First-principles data

formula & symmetry & system & functional & remark & result \\
\hline
zinc oxide & - & interstitial N atom, charge +1, Cs symmetry, local vibrational mode: the 2nd highest of 2, mostly of atoms other than the defect's N, in a phonon gap & PBEsol at r2SCAN's lattice & its lab check passed, but had no case like this & harmonic vibrational frequency 334 cm-1 \\
hydroxylated monoclinic HfO2(-111), with 2.3 terminal OH and 2.3 bridging OH per nm² & - & band of the rock of CH3 bonded to C (mixed with the twist of CH2 bonded to C and Zn; wag of CH2 bonded to C and Zn; the lower in wavenumber of 2 such; 2 modes per cell) at the reacting site after the step O-H* + ZnEt2 → O-ZnEt* + C2H6, 1.3 nm² cell & r2SCAN+rVV10 & such values missed their lab check in r2SCAN+rVV10; the product may have lower forms & intensity-weighted centroid of the harmonic frequencies 935 cm-1; harmonic band position after H → D exchange 687 cm-1 \\
otherwise H-covered Si(110) & - & loss peak (mostly the Si-H stretch of SiH bonded to Ge and two Si) in the infrared difference spectrum (after less before, reacting groups only, field normal to the surface, 20 cm-1 line width) of the step Si2H6(g) → Si2H5* + H* (at two bonded surface atoms (bare Ge and bare Ge)), 1.3 nm² cell & r2SCAN+rVV10 & the product may have lower forms & harmonic frequency 2128 cm-1 \\
OH-terminated α-cristobalite SiO$_{2}$(101) with 4.9 single Si-OH groups per nm² & - & band of the antisymmetric C-H stretch of CH3 bonded to N (the 3rd highest in wavenumber of 3 such; one mode per cell) at the reacting site after the step O-H* + Hf(NEtMe)4 → O-Hf(NEtMe)3* + HNEtMe, cell area 1.6 nm² & r2SCAN+rVV10 & such values missed their lab check in r2SCAN+rVV10; the product may have lower forms & harmonic frequency 2964 cm-1; anharmonic frequency (Morse estimate) 2825 cm-1; harmonic band position after H → D exchange 2196 cm-1 \\
gaseous ZnFI⁺ & - & doublet, cation of: fluoroiodozinc & ωB97X-D3(BJ) & - & harmonic frequency ω_1 (of 4 modes, lowest first) 86 cm-1; harmonic frequency ω_2 (of 4 modes, lowest first) 92 cm-1; harmonic frequency ω_3 (of 4 modes, lowest first) 205 cm-1; harmonic frequency ω_4 (of 4 modes, lowest first) 733 cm-1 \\
beta-Si3N4 & P63/m & C on Si's site next to C on Si's site, charge -4, C1 but nearly Cs symmetry, local vibrational mode: the 3rd highest of 5 found about its light atoms & PBEsol at r2SCAN's lattice & the structure may be metastable in r2SCAN; further local modes may be missing; may lie within the host's longitudinal optical band & harmonic vibrational frequency 1183 cm-1 \\
AlN(10-10) with 1 ML OH atop surface Al and 1 ML H atop surface N (one per site) & - & band of the antisymmetric Al-N stretch of NH bonded to three Al (mixed with the skeletal bend at NH bonded to three Al; skeletal bend at Al bonded to three N and O; 9 modes per cell), cell area 0.9 nm² & rev-vdW-DF2 & - & intensity-weighted centroid of the harmonic frequencies 642 cm-1 \\
IGZO & P2/m & pair made of a vacancy on the Ga sublattice and an interstitial H atom, Ga and Zn ordered in rows, charge -2, Cs symmetry, local vibrational mode: the 3rd highest of 3, a bend or wag of H across its bond to O & r2SCAN & - & harmonic vibrational frequency 820 cm-1; harmonic LVM frequency with one ¹⁶O located 0.98 Å from the defect H replaced by ¹⁸O 816 cm-1 \\